Simulation summary

Q: What does DD-r2SCAN give for Al on Si's site next to Mg on Si's site in 4H-SiC (P63mc) (in its lowest form at each charge) (remark: the pair may not be bound; not checked against measurements)?
A: The ΔV_rel (q = -2, EF = EV) is 11.6 Å^3, the trace of the relaxation volume tensor for q = -2, EF at the CBM is 10.6 Å^3, the dΔE_f/dε for (001) in-plane biaxial strain (positive in tension), q = -2, εF = 0 at the VBM is -264 meV/%, the dE_f/dε for uniaxial stress ∥ [100] (ε > 0 in tension, q = -2, EF = E_VBM, min. over orientations) is -130 meV/% and the max. dE_f/dε over orientations (uniaxial stress ∥ [100], tensile ε > 0, q = -2, EF = E_VBM) is -93 meV/%.